Crystal; Space group; Method; Result
TaAs2; C2/m, monoclinic; PBEsol; volume 17.7 Å³ per atom
NaSe; Cmce, orthorhombic; PBEsol; electron effective mass 0.38 electron masses
Rb3TaSeTe3; R3m, rhombohedral; HSE06; "calculated smallest direct gap 2.227 eV; hole mass (harmonic mean over directions) 0.894 m_e"
YCoAlGa; Cmc21; PET-OMat-S (machine-learned potential); volume 17.6 Å³ per atom